Simulation summary

| Crystal | Symmetry | Theory | Current spin polarisation (positive for majority spin) [%] | Lowest plasma frequency ω_p along any direction [eV] | Free-carrier plasma frequency along the direction where it is highest [eV] | Resistivity × mean free path (ρλ) [10⁻¹⁶ Ω m²] | (ρλ)_min (best transport axis) [10⁻¹⁶ Ω m²] | Worst-axis ρλ product [10⁻¹⁶ Ω m²] |
|---|---|---|---|---|---|---|---|---|
| cubic iron ruthenium germanide (Fe3Ru4Ge) | Im-3m | r2SCAN meta-GGA | 0.0 | 3.83 | 3.83 | 11.6 | 11.6 | 11.6 |